DFT results

r2SCAN gives PtBe$_5$ [F$\bar{4}$3m, no. 216] (evaluated at temperature T = 300 K) a median mean free path Λ of thermal energy carriers of 70 nm, a median velocity of the phonons responsible for heat conduction of 3.5 km s⁻¹ and a median lifetime of heat-carrying phonons of 23 ps. r²SCAN+U predicts that MnAl$_2$TeO$_8$ [Cmmm, no. 65] (evaluated at temperature T = 600 K) has a median mean free path Λ of thermal energy carriers of 28 nm, a median velocity of the phonons responsible for heat conduction of 4.5 km s⁻¹ and a median lifetime of heat-carrying phonons of 5.2 ps. r2SCAN gives BaTm$_2$ZnO$_5$ [Pnma, no. 62] (evaluated at temperature T = 600 K) a median mean free path Λ of thermal energy carriers of 22 nm, a median velocity of the phonons responsible for heat conduction of 2.8 km s⁻¹ and a median lifetime of heat-carrying phonons of 6.7 ps. r2SCAN gives CaAg2O4 [I41/a] (at 300 K) a median mean free path Λ of thermal energy carriers of 51 nm, a median velocity of the phonons responsible for heat conduction of 2.9 km s⁻¹ and a median lifetime of heat-carrying phonons of 17 ps.